Computed values

gaseous ZrMe(OMe), name: methoxo(methyl)zirconium by binary-encounter-Bethe (BEB) theory on Hartree-Fock orbitals with an ωB97M-V threshold (remark: not checked against measurements; a ground state's spin is unsure) → total electron-impact ionization cross section at 8 eV 0.751 Å², total electron-impact ionization cross section at 10 eV 1.61 Å², total electron-impact ionization cross section at 12 eV 2.54 Å²
gaseous Mn(O2CH), name: (formato)manganese by binary-encounter-Bethe (BEB) theory on G0W0 levels//ωB97X-D3(BJ) (remark: not checked against measurements) → total electron-impact ionization cross section at 8 eV 0.0627 Å², total electron-impact ionization cross section at 10 eV 0.403 Å², total electron-impact ionization cross section at 12 eV 0.769 Å², total electron-impact ionization cross section at 15 eV 1.65 Å², total electron-impact ionization cross section at 20 eV 3.32 Å², total electron-impact ionization cross section at 30 eV 5.81 Å²
gaseous B(SiH3)2, name: bis(silyl)boron by binary-encounter-Bethe (BEB) theory on G0W0 levels//ωB97X-D3(BJ) (remark: not checked against measurements) → total electron-impact ionization cross section at 8 eV 0.0284 Å², total electron-impact ionization cross section at 10 eV 0.349 Å², total electron-impact ionization cross section at 12 eV 0.758 Å², total electron-impact ionization cross section at 15 eV 2.50 Å², total electron-impact ionization cross section at 20 eV 5.65 Å², total electron-impact ionization cross section at 30 eV 9.59 Å²
gaseous W(N2), name: (dinitrogen)tungsten by binary-encounter-Bethe (BEB) theory on G0W0 levels//ωB97X-D3(BJ) (remark: not checked against measurements; a ground state's spin is unsure) → total electron-impact ionization cross section at 8 eV 0.583 Å², total electron-impact ionization cross section at 10 eV 2.01 Å², total electron-impact ionization cross section at 12 eV 3.37 Å², total electron-impact ionization cross section at 15 eV 4.93 Å², total electron-impact ionization cross section at 20 eV 6.90 Å², total electron-impact ionization cross section at 30 eV 9.26 Å²
gaseous Mo(allyl)3, name: tris(allyl)molybdenum by binary-encounter-Bethe (BEB) theory on G0W0 levels//ωB97X-D3(BJ) (remark: not checked against measurements) → total electron-impact ionization cross section at 8 eV 0.358 Å², total electron-impact ionization cross section at 10 eV 1.90 Å², total electron-impact ionization cross section at 12 eV 4.00 Å², total electron-impact ionization cross section at 15 eV 7.92 Å², total electron-impact ionization cross section at 20 eV 15.0 Å², total electron-impact ionization cross section at 30 eV 24.6 Å²
gaseous Rh(OMe), name: methoxorhodium by binary-encounter-Bethe (BEB) theory on G0W0 levels//ωB97X-D3(BJ) (remark: not checked against measurements) → total electron-impact ionization cross section at 8 eV 0.0146 Å², total electron-impact ionization cross section at 10 eV 0.751 Å², total electron-impact ionization cross section at 12 eV 1.90 Å², total electron-impact ionization cross section at 15 eV 3.59 Å², total electron-impact ionization cross section at 20 eV 6.33 Å², total electron-impact ionization cross section at 30 eV 9.80 Å²
gaseous Co(NMe2), name: (dimethylamido)cobalt by binary-encounter-Bethe (BEB) theory on Hartree-Fock orbitals with an ωB97M-V threshold (remark: not checked against measurements; its ionization threshold is unsure; a ground state's spin is unsure; spin-contaminated) → total electron-impact ionization cross section at 8 eV 0.109 Å², total electron-impact ionization cross section at 10 eV 0.675 Å², total electron-impact ionization cross section at 12 eV 1.25 Å², total electron-impact ionization cross section at 15 eV 2.36 Å²
gaseous La(SH)2, name: bis(sulfanyl)lanthanum by binary-encounter-Bethe (BEB) theory on G0W0 levels//ωB97X-D3(BJ) (remark: not checked against measurements) → total electron-impact ionization cross section at 8 eV 0.900 Å², total electron-impact ionization cross section at 10 eV 2.00 Å², total electron-impact ionization cross section at 12 eV 4.14 Å², total electron-impact ionization cross section at 15 eV 7.07 Å², total electron-impact ionization cross section at 20 eV 10.7 Å², total electron-impact ionization cross section at 30 eV 14.6 Å²
gaseous Co(iPr-amd), name: (N,N'-diisopropylacetamidinato)cobalt by binary-encounter-Bethe (BEB) theory on Hartree-Fock orbitals with an ωB97M-V threshold (remark: not checked against measurements; Hartree-Fock's electronic state differs from DFT's, so it's rougher) → total electron-impact ionization cross section at 8 eV 0.809 Å², total electron-impact ionization cross section at 10 eV 1.73 Å², total electron-impact ionization cross section at 12 eV 2.63 Å², total electron-impact ionization cross section at 15 eV 4.78 Å²
gaseous CuCp(C2Me2), name: (2-butyne)(cyclopentadienyl)copper by binary-encounter-Bethe (BEB) theory on Hartree-Fock orbitals with an ωB97M-V threshold (remark: not checked against measurements) → total electron-impact ionization cross section at 8 eV 0.356 Å², total electron-impact ionization cross section at 10 eV 1.29 Å²
gaseous WCp(CO), name: carbonyl(cyclopentadienyl)tungsten by binary-encounter-Bethe (BEB) theory on G0W0 levels//ωB97X-D3(BJ) (remark: not checked against measurements; a ground state's spin is unsure) → total electron-impact ionization cross section at 8 eV 0.234 Å², total electron-impact ionization cross section at 10 eV 1.37 Å², total electron-impact ionization cross section at 12 eV 2.85 Å², total electron-impact ionization cross section at 15 eV 5.14 Å², total electron-impact ionization cross section at 20 eV 9.54 Å², total electron-impact ionization cross section at 30 eV 15.7 Å²
gaseous Bi(vinyl)2, name: divinylbismuth by binary-encounter-Bethe (BEB) theory on G0W0 levels//ωB97X-D3(BJ) (remark: not checked against measurements) → total electron-impact ionization cross section at 8 eV 0.172 Å², total electron-impact ionization cross section at 10 eV 0.705 Å², total electron-impact ionization cross section at 12 eV 2.11 Å², total electron-impact ionization cross section at 15 eV 4.31 Å², total electron-impact ionization cross section at 20 eV 7.87 Å², total electron-impact ionization cross section at 30 eV 12.6 Å²